Computed values

Compound, Symmetry, Case, Method, Remark, Result
MgMnMo₂O₈, "P2, no. 3", +1% biaxial strain parallel to (010), DFT-HSE06, -, lattice constant a 4.798 Å; lattice constant b 5.687 Å; lattice constant c 4.960 Å; density 4.896 g/cm³; mean distance to the nearest neighbour 1.855 Å; shortest distance from O to its first shell of neighbours 1.764 Å
IrPd₃, "Pm3̄m, no. 221", -, DFT-r2SCAN, doubtful, mean Fermi velocity 3.442 10⁵ m/s
GaIn₃AlN₅, "R3m, no. 160", "[112̄0] axis strained by -2.25%, remaining dimensions unchanged", optPBE-vdW, -, calculated smallest direct gap 0.158 eV
6R-tantalum(IV) selenide, "R3m, no. 160", +0.5% biaxial strain parallel to (0001), r2SCAN+D3(BJ), -, strain normal to the (0001) plane -0.203 %